Computed values

AlN, V_{N}–Li_{Al} center, charge +2, spin 1/2, about Cs symmetry, nucleus: N with 4 Al at 1.87 to 1.90 Å, 2.91 Å from the atom with the most spin by hybrid DFT (HSE06) -> a_iso(¹⁴N) 2.56 MHz, ¹⁴N anisotropic hyperfine constant b (A∥ = a + 2b) 2.51 MHz, quadrupolar coupling constant CQ for nitrogen-14 0.24 MHz, η_EFG 0.33, N↑ − N↓ in the atom's Voronoi cell 0.043 electrons, l = 0 projected spin population in the atom's PAW sphere 0.002 electrons
excess argon atom in a-W2N, average over structural models, each at its lowest-energy site by DFT (r2SCAN) (remark: a most stable site has a host atom moved to another place, and a lower one may have been missed; a learned potential made the glass) -> closest host-atom distance from Ar 2.59 angstrom, nearest-neighbour count of Ar 12.3
4H-SiC, Ag_{Si}, 4H polytype, charge +1, spin 1, on the hexagonal site of Si, about C1 symmetry, nucleus: C with 3 Si at 1.85 to 1.89 Å and 1 Ag at 2.12 Å, 3.51 Å from the atom with the most spin by hybrid DFT (HSE06) -> smallest-magnitude principal value of the ¹³C hyperfine tensor -1.02 MHz, principal ¹³C hyperfine coupling constant of intermediate magnitude 1.72 MHz, ¹³C hyperfine tensor eigenvalue with the largest absolute value 41.6 MHz, core-polarization contribution to the ¹³C isotropic hyperfine coupling constant -16.6 MHz
bare TiN (100) substrate, F atom (in F4W; bonded to W, and to Ti of the surface; one of 4 alike) of the adsorbed product of the step WF5* → WF4* + F* (earlier: WF6 dissociates at its bond to F), adsorbate coverage of 0.86 per nm² by r²SCAN ΔSCF on r²SCAN+rVV10 geometries (remark: not checked against measurements; the product may have lower forms) -> BE(F 1s) + Φ(adsorbate-free surface) − BE(F 1s, F bonded to W in WF6 gas) -5.53 eV, F 1s BE shift, initial-state part (adsorbate-free surface WF added, reference: F bonded to W in gas-phase WF6) -2.96 eV, electronic relaxation part of the work-function-corrected fluorine 1s XPS shift vs. F attached to W in WF6 vapour (Φ of the adsorbate-free surface added) -2.57 eV
hydroxylated wurtzite ZnO(0001), with 5.6 bridging OH per nm², reaction O-H* + O-ZnMe* → (O)2Zn* + CH4 (later ligand exchange; following O-H* + ZnMe2 → O-ZnMe* + CH4; the grafted Zn is bonded to one O and one OH of the surface), A_cell = 1.08 nm² by HSE06-D3(BJ)//r²SCAN+rVV10 (remark: may be largely strain; the polar slab has an unscreened field) -> theoretical thin-slab Eg including surface states after reaction and desorption of any gaseous byproduct 2.71 eV, post-reaction HOMO level of the slab relative to E_vac (any gaseous by-product removed) -5.75 eV, energy of the slab's lowest unoccupied state relative to the vacuum level after reaction and removal of any gas-phase product -3.04 eV
hydroxylated α-quartz SiO2(0001) (9.7 geminal silanols/nm²), ordered monolayer of the aminosilane C15H36N2Si (O-H* + R-SiMe2(NMe2) → O-SiMe2R* + HNMe2, R = 11-aminoundecyl), 1.95 molecules per square nanometre, with 2 in the computational cell by BEEF-vdW on rev-vdW-DF2 geometries (remark: this kind of calculation missed its lab check; such changes were mostly too negative) -> work function shift ΔΦ on coating (vacuum-level step, excluding band bending) -0.85 eV
hydroxylated anatase TiO2(001) surface (4.7 terminal OH/nm²), O atom (in C4H11O3Ti; bonded to C and Ti) of the adsorbed product of the step O-Ti(OEt)3* + H2O → O-Ti(OH)(OEt)2* + EtOH (earlier: Ti(OEt)4 monomer binds at O-H and loses OEt as EtOH), adsorbate coverage of 0.78 per nm² by r²SCAN ΔSCF on r²SCAN+rVV10 geometries (remark: its lab check passed, but had no case like this; the real surface's full reconstruction is left out; the product may have lower forms) -> O 1s core-level binding energy (CLBE, from the surface's pre-adsorption vacuum level, aligned to one measured peak) 536.46 eV, O 1s core-level shift with respect to the substrate line 0.81 eV, initial-state contribution to the O 1s core-level shift relative to the substrate peak -0.22 eV, ΔBE_final(O 1s) vs. substrate peak 1.03 eV
antipolar orthorhombic (Pbca) Hf0.5Zr0.5O2 with Tb on 6.25% of the cation sites and compensating vacancies on 1.56% of the O sites, stress-free, one quasi-random Hf15Zr15Tb2O63 cell by r²SCAN+rVV10 (remark: not checked against measurements) -> smallest of the three pseudocubic lattice parameters 5.030 angstrom, intermediate pseudocubic lattice constant 5.096 angstrom, longest pseudocubic axis 5.256 angstrom
tetragonal SrTiO3 [I4/mcm, No. 140], Pt_{Ti}, charge -1, spin 1/2, about C1 symmetry, nucleus: O with 1 Ti at 1.79 Å, 1 Pt at 2.17 Å and 3 Sr at 2.54 to 2.77 Å, 2.17 Å from the atom with the most spin by PBEsol on HSE06 geometries (remark: some of the distortion may be the host's own) -> Fermi contact hyperfine coupling a_iso of ¹⁷O -111 MHz, electron–nuclear dipolar coupling constant T for ¹⁷O (A∥ = A_iso + 2T) -17.0 MHz, ¹⁷O quadrupole coupling constant -3.08 MHz, N↑ − N↓ in the atom's Voronoi cell 0.116 electrons
lone Ru adatom on biaxially stretched single-layer WSe2 (1.5% tensile strain) by transition-state theory on PBEsol with r²SCAN+rVV10's prefactor (remark: the same calculation in r2SCAN+rVV10 missed its lab check on barriers) -> adatom hop rate per path along the easy diffusion direction at 25 °C 4.7e-09 s⁻¹, adatom hop rate per path along the easy diffusion direction at 100 °C 0.00010 s⁻¹, adatom hop rate per path along the easy diffusion direction at 250 °C 8.7 s⁻¹, adatom hop rate per path along the easy diffusion direction at 400 °C 4800 s⁻¹
(110) surface of silicon with every outermost atom terminated by a single hydrogen atom, etch step (*Si)(*SiH)Si(OH)2 + H2O(g) → (*Si)Si(OH)3 + *SiH2 (H2O breaking the Si-Si chain bond; once the site has reacted with 1 H2O), A_cell = 1.25 nm² by r²SCAN+rVV10 -> vibrational zero-point correction to ΔE‡ with respect to the pre-reaction adsorption complex -0.15 eV, transition-state ZPVE relative to that of the separated reactants -0.05 eV, ZPE correction to the reactant adsorption energy 0.1 eV, ZPE correction to the reaction energy (separated reactants → product) 0.03 eV
isolated slab with 8 metal-atom layers built from bulk P42/nmc Hf0.5Zr0.5O2 in the (112) orientation, cations ordered in alternating Hf and Zr planes, 1 NH3 added to each face of the 37 Å² surface cell, Miller indices for a 3.6 × 3.6 × 5.2 Å cell by r²SCAN+rVV10 (remark: not checked against measurements) -> energy of the parent bulk crystal relative to the bulk monoclinic (P21/c) phase 94.9 meV per cation
the gas-phase abstraction Sn(CH3)4 + CH3 → Sn(CH2)(CH3)3 + CH4 by transition-state theory with Eckart tunneling on r²SCAN-D4//ωB97X-D3(BJ) -> log₁₀ of the second-order rate constant (cm³ molecule⁻¹ s⁻¹) in the infinite-pressure limit at 100 °C -16.5, log₁₀ of the second-order rate constant (cm³ molecule⁻¹ s⁻¹) in the infinite-pressure limit at 200 °C -15.6, log₁₀ of the second-order rate constant (cm³ molecule⁻¹ s⁻¹) in the infinite-pressure limit at 300 °C -15.0, log₁₀ of the second-order rate constant (cm³ molecule⁻¹ s⁻¹) in the infinite-pressure limit at 400 °C -14.5
O on N's site near the interface of Si3N4 on the polar faces of GaN, 3.9 Å into the GaN from interface 1, the Ga face, (0001), of GaN against Si3N4 by HISS (remark: one site in one model; shallow levels aren't counted) -> stable charge state q for EF anywhere in the GaN band gap 1 e
Cp adsorbed on Ir(111) precovered with 3.9 N per nm², slab cell with a surface area of 1.03 nm² by rev-vdW-DF2 (remark: this method missed its lab check on clean surfaces) -> energy of formation from CH4(g) and H2(g) 4.09 eV, adsorption energy penalty vs. the clean surface (positive = weaker binding) 0.42 eV
zincblende Ge0.5Si0.5, Au_{Ge}, modeled as ordered, q = +1 defects at 1E20/cm³, no phonon scattering by electrons or holes by HSE06 (partly with r²SCAN force constants) + T-matrix and Boltzmann transport (remark: the same calculation in r2SCAN missed its lab check on dopants that give free carriers; rough, as its electronic state depends on the k-points; the real, disordered material conducts heat much less well; rough, as an atom is too loosely held to be harmonic; the force constants are rough) -> suppression of the phonon thermal conductivity at 300 K 87 %, additional thermal resistivity at 300 K 52 m K/kW
bare Ru(0001), P atom (bonded to 3 O and C) of intact adsorbed BuPO3H2, coverage 0.63 per nm² by r²SCAN ΔSCF on r²SCAN+rVV10 geometries (remark: its lab check passed, but had no case like this) -> P 2p3/2 core-level binding energy (CLBE, Fermi-level reference, aligned to one measured peak) 133.92 eV
Ga-Zn-O in the amorphous phase (Ga:Zn at. ratio 2:1), O atom (neighbours Ga at 1.89 Å (which has 4 O), Ga at 1.95 Å (5 O), Zn at 2.08 Å (4 O), Ga at 2.09 Å (4 O); 3.67 Å from the defect) at an O vacancy holding two H (charge 0; as two H on metals; the missing O was bonded to 2 Ga and 2 Zn; nearest metals Zn at 1.7 Å, Ga at 2.0 Å, Ga at 2.2 Å, Zn at 2.4 Å and Zn at 3.5 Å) by LAK ΔSCF on r²SCAN geometries (remark: not checked against measurements; a learned potential made the glass) -> XPS chemical shift ΔEb of the O 1s level relative to its mean in the defect-free film 0.26 eV
CaF2 [Fm-3m], Na on Ca's site next to a vacancy of F, in its lowest form at each charge by DD-r²SCAN (remark: not checked against measurements) -> relaxation volume (charge state +1, electron reservoir at the VBM) 0.8 Å³, relaxation volume for q = +1, EF at the CBM 12.1 Å³
MgAl2O4 [Fd-3m, No. 227], spinel structure, shear on (111) along [11-2], other stresses relaxed by RPBE -> Cauchy shear stress τ under 21% shear deformation 8.97 GPa, Cauchy shear stress τ under 24.5% shear deformation 9.72 GPa, Cauchy shear stress τ under 28% shear deformation 10.6 GPa, Cauchy shear stress τ under 31.5% shear deformation 11.9 GPa
the reaction HCO* → CH* + O* on Si/Ti-terminated Ti5Si3(0001) by r²SCAN+rVV10//rev-vdW-DF2 (remark: the same calculation in rev-vdW-DF2 missed its lab check; run without spin, with rev-vdW-DF2's change with spin added; the program warned about an electronic state) -> activation energy from the adsorbed reactant 0.44 eV
adsorbate-free MgO(100), ligand transfer O* + SOF2 → O-SOF* + F*, which hands F to a top Mg atom (originally bonded to 5 O), 1.41 nm² slab cell by r²SCAN+rVV10 (remark: other bonds change too; the saddle may be that of another motion) -> Bader charge on the reacting Mg atom in the transition state 1.76 e, Bader charge on the reacting O atom in the transition state -1.43 e, Bader charge on the reacting S atom in the transition state 2.58 e, Bader charge on the reacting F atom in the transition state -0.91 e
α-Al2O3, V_{O}–Hf_{Al} center, charge -1, spin 1, about C1 symmetry, nucleus: O with 4 Al at 1.82 to 2.07 Å, 3.05 Å from the atom with the most spin by DD-PBE0 on HSE06 geometries (remark: the ground state is unsure) -> Fermi contact hyperfine coupling a_iso of ¹⁷O -39.2 MHz, electron–nuclear dipolar coupling constant T for ¹⁷O (A∥ = A_iso + 2T) -3.59 MHz, ¹⁷O quadrupole coupling constant 2.58 MHz, N↑ − N↓ in the atom's Voronoi cell 0.068 electrons
a 3-atom Ta cluster on β-Si3N4(10-10) with 4.5 NH2 and 4.5 NH per nm², unreacted with the surface by r²SCAN+rVV10 (remark: this method missed its lab check; may include a change of the surface itself; rests on an intact structure that is metastable against reacting with the surface; the flat form isn't level) -> E(heaped or upright) − E(flat-lying) 0.79 eV
Cu interface diffusion at the Ru(0001) ∥ TiN(111) CSL interface (N termination), lattices matched 16:13 by surface cells, in-plane rotation 13.9°, TiN lattice strained to fit by 0.3% and 0.3% by RPBE (remark: the same calculation in r2SCAN missed its lab check; an idealized interface; not relaxed in its magnetic state) -> Cu–V pair migration energy along [2-1-10] (Ru sites) 2.20 eV, Cu–V pair migration energy along [01-10] (Ru sites) 2.20 eV
amorphous In-Ga-Zn oxide (In:Ga:Zn = 1:1:2), Ga atom (bonded to 4 O at 1.82 to 1.87 Å), defect-free, quenched sample 8 by LAK on r²SCAN geometries (remark: such values missed their lab check; a learned potential made the glass) -> ⁷¹Ga quadrupolar coupling constant C_Q -13.8 MHz
Si–O bond cleavage of Si(CH2Cl)(CH3)2–OSiH3 by HF in aqueous solution (cluster model of a silylated oxide or low-k dielectric film), plus 3 explicit H2O, etchant conc. 1 M, proceeding associatively by LC-ωPBE-D3(BJ)/SMD//B3LYP-D4 (remark: this method missed its lab check; in ωB97M-V/SMD it lies below a neighboring minimum, so is no barrier from that side) -> free energy of TS1 with respect to the isolated reactants at 25 °C (Si–F formation with 2 H transfers) 103.1 kJ/mol, Gibbs free energy ΔG at 25 °C of the second transition state, involving cleavage of the Si–O bond and 2 hydrogen transfers, referenced to infinitely separated reactants 98.7 kJ/mol
gas-phase dissociation SiF(NMe2)2 → SiF(NMe2) + NMe2 by CCSD(T)//ωB97X-D3(BJ) (remark: not checked against measurements) -> 0 K bond dissociation energy 1.90 eV
monoclinic HfO2 [P2_1/c, No. 14], Sn_{Hf}–C_{O} center, charge +2, on the O site with 3 Hf at 2.04 to 2.14 Å, atom: Sn with 2 O at 2.02 to 2.13 Å and 1 C at 2.09 Å, part of the defect by r²SCAN ΔSCF (remark: such values missed their lab check, which had only other elements) -> Sn 3d BE shift referenced to the tin-on-hafnium defect with charge 0 -0.46 eV, initial-state component of the Sn 3d XPS chemical shift, referenced to tin substituting for hafnium in the 0 charge state -0.08 eV, final-state screening term in ΔEB(Sn 3d) relative to Sn_Hf(q = 0) -0.38 eV
F* on O-precovered, Si-terminated tetragonal WSi2(112) (12.1 O/nm²), slab cell with a surface area of 1.24 nm² by RPBE//rev-vdW-DF2 (remark: the same calculation in rev-vdW-DF2 missed its lab check on clean surfaces; the surface itself rearranges; the layer rearranges into a higher form than its reference, and a lower one may exist; may include a further rebuilding of the surface) -> surface binding energy of the adsorbate, Eb (negative if bound) -4.99 eV, adsorption energy penalty vs. the clean surface (positive = weaker binding) 0.27 eV
amorphous Ga-Zn oxide (Ga:Zn = 5:1), O atom (bonded to 2 Ga and 1 Zn at 1.85 to 2.05 Å), defect-free, quenched sample 6 by r²SCAN with semicore states (remark: such values missed their lab check; a learned potential made the glass) -> C_Q (e²qQ/h) of ¹⁷O 5.11 MHz
added Ga atom in a-Ta4N, relaxed from the largest voids, site-averaged by RPBE on r²SCAN geometries (remark: not checked against measurements; a learned potential made the glass) -> solution energy referenced to bulk Ga -0.49 eV